Computed values

r2SCAN-D4/SMD//B3LYP-D4 gives hydrolysis of the Ga–As bond in the GaAs cluster model Ga(OH)2(H2O)-AsH2 by H2O in aqueous solution (hydrolysis pathway, in pure water, 4 extra water molecules treated explicitly) (remark: this method missed its lab check; the metal has fewer neighbors than in many solids, so may react far more easily than its film; the metal may hold too few waters; ωB97M-V's barriers on metals are below measured ones) a Gibbs free energy barrier at 25 °C (largest rise from the reactants or any preceding minimum) of 69.3 kJ mol⁻¹ and a log10 of the per-bond transition state theory rate in s⁻¹ at 25 °C in pure H2O of 0.7.

r2SCAN-D4/SMD//B3LYP-D4 gives the aqueous oxidation of the Si-H bond of SiH(SiH3)2-H (a cluster model of silicon) by H2O2 with HF (one-step oxidation mechanism, with 3 additional explicit waters, etchant as a preformed complex at 1 M) (remark: this method missed its lab check; B3LYP-D4 and ωB97M-V disagree, so the saddle may be misplaced) a Gibbs free energy barrier at 25 °C (largest rise from the reactants or any preceding minimum) of 98.0 kJ mol⁻¹ and a common logarithm of the transition-state theory (TST) rate per bond per second with 1 molar pre-associated etchant at 25 °C of -4.4.

LC-ωPBE-D3(BJ)/SMD//B3LYP-D4 gives the aqueous oxidation of the Ge-Si bond of Ge(SiH3)(OH)2-SiH3 (a cluster model of SiGe) by peracetic acid with HF (3 further explicit waters, etchant at 1 mol/L, its parts already together, an alternative to the lowest path found, multistep oxidation) (remark: this method missed its lab check; ωB97M-V's barriers for Ge and SiGe are far above those from measured etch rates) a Gibbs free energy barrier at 25 °C (largest rise from the reactants or any preceding minimum) of 106.2 kJ mol⁻¹.

LC-ωPBE-D3(BJ)/SMD//B3LYP-D4 gives the aqueous cleavage of the Si-O bond of Si(CH2NH2)(OH)2-OSiH3 (a cluster model of a low-k film or a silane's monolayer) by HF with H3O⁺ (reactants plus 3 explicit H2O, preformed etchant complex conc. 1 M, associative mechanism) (remark: this method missed its lab check) a Gibbs free energy barrier at 25 °C (largest rise from the reactants or any preceding minimum) of 22.2 kJ mol⁻¹ and a common logarithm of the transition-state theory (TST) rate per bond per second with 1 molar pre-associated etchant at 25 °C of 8.9.

DLPNO-CCSD(T)/CBS//B3LYP-D4 plus ωB97M-V/SMD solvation gives acid hydrolysis of the Si–F bond in Si(OH)2F-F by aqueous H3O⁺ (3 extra explicit H2O, [etchant] = 1 M, associative pathway) (remark: this method missed its lab check; probably too high, as the hydronium must stay beside the bond) a Gibbs free energy barrier at 25 °C (largest rise from the reactants or any preceding minimum) of 102.1 kJ mol⁻¹ and a log10 of the reaction rate per bond in 1/s from the Eyring equation at 25 °C with 1 M etchant of -5.1.

r2SCAN-D4/SMD//B3LYP-D4 gives the aqueous cleavage of the Ga-O bond of Ga(OH)2(H2O)-OGa(OH)2(H2O) (a cluster model of Ga2O3) by OH⁻ (3 further explicit waters, etchant at 1 mol/L, hydrolysis) (remark: this method missed its lab check; the metal has fewer neighbors than in many solids, so may react far more easily than its film; the metal may hold too few waters; ωB97M-V's barriers on metals are below measured ones; forms with a further bridge, which can be much lower, were left out) a Gibbs free energy barrier at 25 °C (largest rise from the reactants or any preceding minimum) of 25.9 kJ mol⁻¹ and a log10 of the reaction rate per bond in 1/s from the Eyring equation at 25 °C with 1 M etchant of 8.2.

ωB97M-V/C-PCM//B3LYP-D4 gives the wet-etch step in which HF2⁻(aq) breaks the Ge-Ge bond of Ge(GeH3)(SiH3)(OH)-GeH3 (cluster model of SiGe) (3 extra explicit H2O, [etchant] = 1 M, direct, adduct-free alternative to the lowest pathway found) (remark: this method missed its lab check; rough, as a constrained structure stands in for a saddle; ωB97M-V's barriers for Ge and SiGe are far above those from measured etch rates) a Gibbs free energy barrier at 25 °C (largest rise from the reactants or any preceding minimum) of 141.1 kJ mol⁻¹.

ωB97M-V/C-PCM//B3LYP-D4 predicts that the aqueous cleavage of the Ti-O bond of Ti(OH)3-OTi(OH)3 (a cluster model of TiO2) by Cl⁻ (3 further explicit waters, etchant at 1 mol/L, an alternative to the lowest path found, a path on which the metal first binds the new group) (remark: this method missed its lab check; the metal has fewer neighbors than in many solids, so may react far more easily than its film; the metal may hold too few waters; ωB97M-V's barriers on metals are below measured ones; forms with a further bridge, which can be much lower, were left out) has a Gibbs free energy barrier at 25 °C (largest rise from the reactants or any preceding minimum) of 59.2 kJ mol⁻¹.

r2SCAN-D4/SMD//B3LYP-D4 gives Si–O bond cleavage in Si(OH)3-OTi(OH)3 (titanium silicate cluster model) by HF in aqueous solution (3 extra explicit H2O, [etchant] = 1 M, associative pathway) (remark: this method missed its lab check; the metal has fewer neighbors than in many solids, so may react far more easily than its film; the metal may hold too few waters; forms with a further bridge, which can be much lower, were left out) a Gibbs free energy barrier at 25 °C (largest rise from the reactants or any preceding minimum) of 39.9 kJ mol⁻¹ and a log10 of the reaction rate per bond in 1/s from the Eyring equation at 25 °C with 1 M etchant of 5.8.

LC-ωPBE-D3(BJ)/SMD//B3LYP-D4 gives the aqueous cleavage of the Si-O bond of SiF2-O in the ring SiF2O(SiH2O)4 (a cluster model of SiO2) by F⁻ (3 extra explicit H2O, [etchant] = 1 M, associative pathway) (remark: this method missed its lab check) a Gibbs free energy barrier at 25 °C (largest rise from the reactants or any preceding minimum) of 42.0 kJ mol⁻¹ and a log10 of the reaction rate per bond in 1/s from the Eyring equation at 25 °C with 1 M etchant of 5.4.

DLPNO-CCSD(T)/CBS//B3LYP-D4 plus ωB97M-V/SMD solvation gives Si-H bond cleavage in SiH2(GeH3)-H (SiGe cluster model) by aqueous OH⁻ (3 extra explicit H2O, [etchant] = 1 M, associative pathway) (remark: this method missed its lab check) a Gibbs free energy barrier at 25 °C (largest rise from the reactants or any preceding minimum) of 75.9 kJ mol⁻¹ and a log10 of the reaction rate per bond in 1/s from the Eyring equation at 25 °C with 1 M etchant of -0.5.

PBE0-D3(BJ)/SMD//B3LYP-D4 predicts that the aqueous cleavage of the Si-Si bond of SiH(OSiH3)(SiH3)-SiH3 (a cluster model of silicon's native oxide) by F⁻ (associative alternative to the lowest reaction path identified, at 1 M etchant with 3 more explicit waters) (remark: this method missed its lab check; rough, as a constrained structure stands in for a saddle) has a Gibbs free energy barrier at 25 °C (largest rise from the reactants or any preceding minimum) of 78.5 kJ mol⁻¹.